First-principles data

YAg2Ga2 [I4/mmm]
functional: LDA
average volume per atom: 18.8 Å3/atom